Computed values

Ag2BeSiS4 (I-4, #82) was studied in r2SCAN meta-GGA, where its high-frequency dielectric constant equals 5.90. Within r2SCANh, Ti8O13 (R-3, #148) is found to have a high-frequency dielectric constant of 14.11, a lowest zone-center optical phonon frequency of 20 cm^-1 and a wavenumber of the highest vibrational mode at the Brillouin zone center with TO–LO splitting of 771 cm^-1. Within HSE06 hybrid DFT, ordered Mg0.5Cd0.5Te (P-4m2, #115) is found to have a high-frequency dielectric constant of 5.91, a lowest zone-center optical phonon frequency of 48 cm^-1 and a wavenumber of the highest vibrational mode at the Brillouin zone center with TO–LO splitting of 279 cm^-1. HgZr2O5 (Cmcm, #63) was studied in HSE06 hybrid DFT, where its high-frequency dielectric constant equals 4.15, its lowest zone-center optical phonon frequency equals -16 cm^-1 and its wavenumber of the highest vibrational mode at the Brillouin zone center with TO–LO splitting equals 776 cm^-1.